Computed values

Crystal; Symmetry; Case; Functional; Remark; Substitution energy [eV]
Ti3Al; P63/mmc; Cd substituting for Ti, 1 in 18; r²SCAN; -; 0.81
AlGa₃Pd₄La₂; C222, no. 21; Cu_Pd defect (site 1 of 3), 1 in 12; PBEsol; -; 0.96
Sn₂Au₄Sb; P2₁/m, no. 11; Ag_Au defect (7-fold site), 1 in 16; optB88-vdW; doubtful: it includes the strain energy of another functional's geometry; 0.32
AlPd₂; Pnma, no. 62; Au_Pd defect (site 2 of 2), 1 in 16; PET-OMAD-S (machine-learned potential); -; 0.55
Cu₃SbSe₄; Pmn2₁, no. 31; Bi_Se defect (site 1 of 3), 1 in 16; LDA; doubtful: it includes the strain energy of another functional's geometry; 0.99
L10 RhV; -; Fe_V defect, 1 in 16; PBEsol; -; 0.36
Cu6ZnGa; P-6m2; Pd substituting for Cu (site 1 of 2), 1 in 18; AM05; doubtful: it includes the strain energy of another functional's geometry; -0.64
CuPdLaCa; F4̄3m, no. 216; Sr_La defect, 1 in 8; MACE-MPA-0 (machine-learned potential); -; 0.35